{"compound": "Au3Cu", "space_group": "Pmmm, orthorhombic", "system": "(1 1 0) slab, 6.1-Å-thick slab", "method": "vdW-DF-cx", "remark": "doubtful: it includes the strain energy of another functional's geometry", "specific surface energy [J m⁻²]": 1.64}
{"compound": "PtPS", "space_group": "P2_13, cubic", "system": "(0 0 1) slab, 5.8-Å-thick slab", "method": "r²SCAN", "specific surface energy [J m⁻²]": 0.22}
{"compound": "TiVZn4", "space_group": "P4/mmm, tetragonal", "system": "(1 1 0) slab, 5.8-Å-thick slab", "method": "r²SCAN", "remark": "doubtful: the cells may be in different spin or electronic states, so their differences needn't come from the stated change", "work function [eV]": 4.23}
{"compound": "gamma-Nb5Si3", "system": "Bi_Si, 1 out of 12", "method": "PBEsol", "substitution energy E_sub [eV]": 2.87}